Calculated properties

With r2SCAN, we obtain for Cs2KIrH6 (Fm-3m) a lowest zone-centre optic mode frequency (negative when imaginary) of 69.58 cm⁻¹.
Calculations on Mg2TaN3 (C2/m) with r2SCAN+SOC (remark: doubtful: it includes the strain energy of another functional's geometry) yield a ΔE relative to C2/c of -1.32 meV per atom.
Calculations on In2ZrF6 (C2/m) with r2SCAN (remark: without LO-TO splitting) yield a maximum zone-center phonon frequency (no LO-TO splitting) of 579 cm⁻¹.
Calculations on Zr3Pt (Pm-3n) with PBEsol yield a ΔEf of -0.60 eV per atom.